DFT results

| crystal | space group | functional | remark | result | measured |
|---|---|---|---|---|---|
| CrSrO<sub>3</sub> | P4/mmm, no. 123 | r2SCAN meta-GGA | - | largest atomic magnetic moment 1.55 μ_B; saturation magnetization 0.00 T; FM stabilisation energy against the most favourable competing order -82 meV per magnetic atom | CrSrO3 (tetragonal perovskite, P4/mmm): ordered moment 0.8 μB (for Cr, minority tetragonal phase) |
| V<sub>3</sub>Ga<sub>2</sub>Ca<sub>3</sub>O<sub>12</sub> | Ia-3d, no. 230 | r2SCAN meta-GGA | the magnetic order is undecided | largest atomic magnetic moment 0.73 μ_B; saturation magnetization 0.15 T; FM stabilisation energy against the most favourable competing order 1 meV per magnetic atom | - |
| Cu<sub>6</sub>BiO<sub>8</sub> | Fm-3m, no. 225 | r2SCAN meta-GGA | - | largest atomic magnetic moment 0.58 μ_B; saturation magnetization 0.00 T; FM stabilisation energy against the most favourable competing order -62 meV per magnetic atom | - |
| MoMn<sub>3</sub>CoN<sub>5</sub> | P6<sub>3</sub>mc, no. 186 | r2SCAN meta-GGA | - | largest atomic magnetic moment 3.55 μ_B; FM stabilisation energy against the most favourable competing order -129 meV per magnetic atom | - |